Task: estimate the DFT-PBE result for SnSi3O8 (space group Cmmm) (in the GeSi3O8 lattice).
Answer: me* 0.40 m0

Q: What does DFT (LDA) give for WVO4 (space group Cmmm)?
A: The net spin moment is 0.27 μB/atom.